GaFe12Si3 (R-3m) was studied in r²SCAN, where its gallium site moment equals -0.09 μ_B.
Al3Fe3V2 (Immm) was studied in r²SCAN (remark: metallic, and in good metals electrons carry most of the heat), where its ratio of bulk modulus to shear modulus equals 1.34, its speed of sound (longitudinal) equals 6.60 km s⁻¹, its transverse sound velocity equals 4.04 km s⁻¹, its mean sound speed equals 4.46 km s⁻¹, its Debye temperature θD equals 567 K and its minimum lattice thermal conductivity equals 1.5 W m⁻¹ K⁻¹.
Within r²SCAN+rVV10, Np3HgTl3S8 (P-1) is found to have a net magnetic moment μ of 0.7 Bohr magnetons per atom.
Within r²SCAN, Ag5LuF8 (I-4) is found to have a calculated band gap Eg of 1.1 eV.
FrCmTe2 (P6_3/mmc) was studied in r²SCAN+rVV10, where its V/N equals 41 Å3/atom.
TiCr2P3 (Pm) was studied in r²SCAN, where its Ti 3d electron count per atom (filled states) equals 2.9, its mean energy of the filled titanium 3d states measured from the Fermi level equals -2.73 eV, its Cr 3d electron count per atom (filled states) equals 5.0, its mean energy of the filled chromium 3d states measured from the Fermi level equals -2.58 eV, its P 3p electron count per atom (filled states) equals 3.8 and its mean energy of the filled phosphorus 3p states measured from the Fermi level equals -3.83 eV.
LuCu5 (F-43m) was studied in r²SCAN, where its bare plasma frequency ωpl equals 4.12 eV, its root mean square (RMS) electron velocity on the Fermi surface equals 3.98 ×10⁵ m/s and its ρ·λ equals 13.2 ×10⁻¹⁶ Ω m².
AlYS3 (R-3) was studied in r²SCAN, where its second-order elastic constant C15 equals 16.0 GPa.